We ran r²SCAN on BaCu$_3$Ti$_4$O$_{12}$ (Im$\bar{3}$) and found that its mean atomic volume is 10.5 Å^3/atom.
We ran r²SCAN on Ag$_3$Ga$_2$Sn$_2$ (P$\bar{1}$) and found that its mean atomic volume is 21.1 Å^3/atom.
When Zn$_2$Al$_7$ (P$\bar{3}$1m) is calculated with r²SCAN, the mean atomic volume is 15.7 Å^3/atom.
We ran r2SCAN+U on CrOsO$_4$ (Cmmm) and found that its mean atomic volume is 10.3 Å^3/atom.